Computed values

Calculations on the aqueous conversion of [Fe(C2H4NO2)(H2O)4]²⁺ (octahedral, sextet, ligand bound by 1 O on N and 1 carbonyl O, protonated at amide N) to [Fe(C2H5NO2)(OH)(H2O)4]²⁺ (octahedral, sextet, ligand bound by 1 carbonyl O, protonated at O on N and amide N) (balanced by liquid water; ligand, in any protonation state: acetohydroxamate) with PBE0-D3(BJ)/SMD//B3LYP-D4 with no outer waters (remark: not checked against measurements) yield a standard ΔG at 25 °C of 40.7 kJ/mol.
With PBEsol, we obtain for one antimony atom adsorbed on a graphene sheet (no reaction with the surface) (remark: the same calculation in r2SCAN+rVV10 missed its lab check) a single-atom adsorption strength relative to the gas-phase atom (higher = more strongly bound) of 0.04 eV.
With DLPNO-CCSD(T)/CBS//B3LYP-D4 plus ωB97M-V/SMD solvation, we obtain for the aqueous cleavage of the Si-N bond of SiF3-NHSiH3 (a cluster model of silicon nitride) by water (helped by H3PO4) (3 further explicit waters, etchant at 1 mol/L, associative path) (remark: this method missed its lab check; no saddle was found, so a constrained structure stands in for it) a ΔG of TS1 for Si-O bond formation at 25 °C with respect to the separate reactants of 31.7 kJ/mol and a Gibbs free energy of TS6 (Si-N bond cleavage) relative to the separated reactants at 25 °C of 8.3 kJ/mol.
With r2SCAN+rVV10, we obtain for the reaction Si-O + HBr → Si-Br + H-O of one molecule with one Si-O bond in organosilicate glass (SiCOH) with CH2 as a quarter of its bridges (modelled as Si32C16O48H32) (at one 1.62 Å bond picked as typical, with the attacked Si bonded to 4 O, and the leaving O to 2 Si at an angle of 144° to the bond) (remark: this method missed its lab check on reaction energies; the glass is a bond-switching model; the attacked bond doesn't fully break) a Gibbs energy of reaction Δ_rG (25 °C, all partial pressures 1 bar) of 1.46 eV, a Gibbs energy of reaction Δ_rG (400 °C, all partial pressures 1 bar) of 2.04 eV and a Gibbs energy of reaction Δ_rG (900 °C, all partial pressures 1 bar) of 2.79 eV.
With rev-vdW-DF2, we obtain for substitutional Cu at the Al site 2.2 Å below the Al/Ir-terminated IrAl(110) surface (remark: this method missed its lab check on pure metals) a reaction energy ΔE for host + Cu(s) → Cu-substituted host + Al(s) of 2.27 eV and a segregation energy E_seg with respect to the same type of site at a depth of 4.4 Å (negative if this site is favoured) of 0.24 eV.
With ωB97M-V/C-PCM//B3LYP-D4, we obtain for the oxidation of the Si-Ge bond in the SiGe cluster model SiH2(OH)-Ge(SiH3)3 by aqueous peracetic acid (stepwise oxidation mechanism, 3 additional explicit waters, etchant concentration 1 mol/L) (remark: this method missed its lab check; in ωB97M-V/SMD it lies below a neighboring minimum, so is no barrier from that side) a Gibbs free energy difference ΔG at 25 °C of transition state 1 (Si-O formation accompanied by H transfer) with respect to the sum of the isolated reactants of 78.7 kJ/mol.
Calculations on a Zn atom (bonded to 4 O; 2.36 Å from the defect) at interstitial H (charge +1; as a hydroxyl; nearest metals Zn at 2.4 Å, Zn at 2.4 Å, Zn at 2.4 Å, Ga at 2.4 Å and In at 2.7 Å) in low-density non-crystalline InGaZnO4 (mass density 5.53 g/cm³) with r²SCAN (remark: such values missed their lab check; a learned potential made the glass) yield a ⁶⁷Zn quadrupolar coupling constant C_Q of 22.7 MHz and an EFG asymmetry parameter η of 0.27.
With scalar-relativistic Hartree-Fock, we obtain for an isolated S⁰–Br⁰ atom pair (lowest electronic state found, head-on collision, vs. center-of-mass energy) (remark: not checked against measurements) a distance of closest approach at 1 eV of 1.790 Å, a distance of closest approach at 3 eV of 1.686 Å, a distance of closest approach at 10 eV of 1.508 Å, a distance of closest approach at 30 eV of 1.296 Å, a distance of closest approach at 100 eV of 1.022 Å and a distance of closest approach at 300 eV of 0.750 Å.
With rev-vdW-DF2, we obtain for the band of the symmetric Al-C stretch of CH3 bonded to Al (mixed with the rock of CH3 bonded to Al; one mode per cell) at the reacting site after the step Si-H* + AlMe3 → Si-AlMe2* + CH4 on H-passivated Si(100)-2×1 surface made up of H–Si–Si–H dimers (simulation cell of 1.2 nm²) (remark: not checked against measurements; the product may have lower forms) an integrated IR absorption intensity per cell, polarised along the surface normal of 11 km/mol.
With HSE06 ΔSCF on r2SCAN geometries, we obtain for an O atom (neighbours In at 2.09 Å (which has 5 O), In at 2.18 Å (5 O), In at 2.27 Å (5 O), In at 2.41 Å (5 O); 2.61 Å from the defect) at an O vacancy (charge 0; the missing O was bonded to 2 In and 1 Ga; nearest metals In at 1.6 Å, In at 1.8 Å, Ga at 2.8 Å, In at 3.2 Å and In at 3.9 Å) in amorphous In-Ga-Zn oxide (In:Ga:Zn = 4:1:1) (remark: not checked against measurements; a learned potential made the glass; includes a lasting rearrangement of the glass) an O 1s BE shift vs. mean O BE of the defect-free film of 0.06 eV.
With LDA, we obtain for Zr-substituted perovskite CaTiO3 (6 Zr on Ti sites per 8 formula units) (one special quasirandom structure, stress-free, space group P21, pseudo-cubic axes ordered a ≤ b ≤ c) (remark: not checked against measurements; the cell is polar, so this may be a frozen ferroelectric's response; includes local shifts around the defects) a polarization estimated from nominal ionic charges of 5.2 μC/cm2.
With PBE0-D3(BJ)//ωB97X-D3(BJ), we obtain for gaseous TaCl2(NMe2) (name: dichloro(dimethylamido)tantalum) (remark: not checked against measurements; a ground state's spin is unsure) an IP_vert of 6.48 eV, an adiabatic ionization energy (AIE) of 6.39 eV, an electron affinity at the fixed neutral geometry of 0.44 eV, an EA (adiabatic) of 0.81 eV and an E(neutral) − E(anion) at the anion's equilibrium geometry of 0.92 eV.
With DD-r2SCAN, we obtain for S_{O} in alpha-quartz silica (P3221, trigonal) (total magnetic moment 1 μB for q = +1 and 0 μB for q = 0) (remark: such values missed their lab check) a PL band width W(0 K) for electron capture by the +1 state of 0.67 eV and an emission FWHM at 0 K for hole capture in charge state 0 of 0.66 eV.
With transition-state theory on PBEsol with r2SCAN+rVV10's prefactor, we obtain for a single W adatom on the W_0.75Pd_0.25 surface alloy on W(110) (alloyed in the top layer only) (remark: not checked against measurements; the added element's arrangement is assumed) a jump rate per path along the easiest diffusion direction at 25 °C of 6.6e-13 s⁻¹, a jump rate per path along the easiest diffusion direction at 100 °C of 5.4e-08 s⁻¹, a jump rate per path along the easiest diffusion direction at 250 °C of 0.022 s⁻¹ and a jump rate per path along the easiest diffusion direction at 400 °C of 28 s⁻¹.
Calculations on a wurtzite Al0.75Sc0.25N(0001) film sandwiched between C-terminated TaC(111) electrodes under short-circuit conditions (8 cation layers, ordered alloy whose minority cations form zigzag chains, rocksalt TaC pseudomorphic to the film, single ferroelectric domain, abrupt junctions) with PBEsol on r2SCAN+rVV10 geometries (remark: not checked against measurements) yield an out-of-plane E-field in the film (negative if depolarizing) of 3.9 MV/cm.
Calculations on the reaction F* + RuO4 → RuO4F* (bound by one of its O in the place of that F) on a-Al2O3 with 7.2 F/nm² (A = 1.11 nm², P = 10 Pa) with transition-state theory on HSE06-D3(BJ)//r2SCAN+rVV10 (remark: r2SCAN+rVV10 missed its lab check on sticking probabilities; one patch of a glass that a learned potential made; the product can fall back, so it assumes a further step that takes 1 s; the slab has a lower form) yield a log10 of the site-normalized net reaction rate in s⁻¹ at 150 °C, with competing channels neglected of -12.7, a log10 of the site-normalized net reaction rate in s⁻¹ at 250 °C, with competing channels neglected of -12.7, a log10 of the site-normalized net reaction rate in s⁻¹ at 350 °C, with competing channels neglected of -12.7 and a log10 of the site-normalized net reaction rate in s⁻¹ at 450 °C, with competing channels neglected of -12.7.